First-principles data

r²SCAN predicts that Rb2LiYF6 (space group Fm-3m, no. 225) has a bulk elastic modulus of 44 GPa.

r2SCAN+rVV10 predicts that K4HgAs2 (space group R-3m) has a bulk elastic modulus of 18 GPa.

r2SCAN+rVV10 gives TlHgSbTe3 (space group Cmcm, no. 63) a bulk elastic modulus of 31 GPa.

GGA-PBE gives Ti5B6H6 (space group P-6m2, no. 187) a bulk elastic modulus of 185 GPa.

r²SCAN predicts that IrZn2In (space group Cmcm, no. 63) has a bulk elastic modulus of 72 GPa.

r²SCAN gives HfNbSnB (space group P-6m2) a bulk elastic modulus of 142 GPa.

GGA-PBE predicts that Pt5P2 (space group C2/c) has a bulk elastic modulus of 161 GPa.

r²SCAN predicts that Mn6FeRu (space group R-3m, no. 166) has a bulk elastic modulus of 112 GPa.

GGA-PBE predicts that antiperovskite Sc3AlC (space group Pm-3m) has a bulk elastic modulus of 101 GPa.

GGA-PBE predicts that sodium iodide (space group P63/mmc, no. 194) has a bulk elastic modulus of 12 GPa. Measurements on NaI (Fm-3m) find a bulk modulus of 15.1 GPa (piston volume).

r²SCAN predicts that MoAl5B3C (space group P3m1) has a bulk elastic modulus of 139 GPa.

r²SCAN predicts that CaMgU2O8 (space group C2/m, no. 12) has a bulk elastic modulus of 123 GPa.

r²SCAN predicts that ZnIr2S4 (space group Fd-3m, no. 227) has a bulk elastic modulus of 122 GPa.

r2SCAN+rVV10 predicts that BaGdTh2As4 (space group Imma) has a bulk elastic modulus of 77 GPa.

r²SCAN predicts that Ta4GaC3 (space group P63/mmc) (no spin) has a bulk elastic modulus of 254 GPa.

r²SCAN predicts that Ca3Gd2Nb5N10 (space group R-3m, no. 166) has a bulk elastic modulus of 215 GPa.